lithium gallium nitride (space group Ia-3), (110) in-plane biaxial strain of -1% / DFT (PBEsol) / theoretical bandgap energy 2.55 eV [experimental value: unstrained Li3GaN2 (Ia-3): optical gap 4.15 eV (optical absorbance)]
Ir₄AgCu (space group Amm2), uniaxially strained by +2.4% along [010] / DFT-LDA / theoretical bandgap energy 0.00 eV
cadmium(II) selenide (space group P3₁21) / HSE06 hybrid DFT (remark: doubtful) / theoretical bandgap energy 0.94 eV [experimental value: CdSe (phase not stated): band gap 1.74 eV (bulk, direct)]
ordered Mg₀.₆Hg₀.₂Zn₀.₂S (space group R3m), (11-20) in-plane biaxial strain of +1.5% / HSE06 hybrid DFT / theoretical bandgap energy 2.14 eV